Crystal, Space group, Case, Theory, Result, expt.
PbCl2-type CdF2, -, -, PBE, lowest optical phonon at the zone centre (negative if imaginary) 47.48 cm⁻¹; mean electronic relative permittivity 3.044; long-wavelength refractive index (mean over directions) 1.745, "CdF2 (C1 (fluorite), Fm-3m): refractive index 1.56 (at 589 nm); CdF2 (fluorite, Fm-3m): electronic permittivity 2.4 (80 K)"
InSe, -, sheet, LDA, lowest optical phonon at the zone centre (negative if imaginary) 37.41 cm⁻¹, -
A-type Gd2O3, -, -3% uniaxial strain along [1-100], rigid-ion Morse (force field), lowest optical phonon at the zone centre (negative if imaginary) 87.24 cm⁻¹, -
CdGe2SiS5, Cm, -, PET-OMat-S (machine-learned potential), lowest optical phonon at the zone centre (negative if imaginary) -291.2 cm⁻¹, -
In5P2As3, Imm2, +2% biaxial strain in the (010) plane, PBE, lowest optical phonon at the zone centre (negative if imaginary) 44.59 cm⁻¹, -
GaIn3Te4, I-42m, -, PET-MAD-S 1.6 (machine-learned potential), lowest optical phonon at the zone centre (negative if imaginary) -32.50 cm⁻¹, -
Al2LaYO6, P-3m1, -, MACE-MPA-0+D3(BJ) (machine-learned potential), lowest optical phonon at the zone centre (negative if imaginary) 99.24 cm⁻¹, -
BiLiBr4, C2/m, -, PBE+D3(BJ), lowest optical phonon at the zone centre (negative if imaginary) 49.02 cm⁻¹, -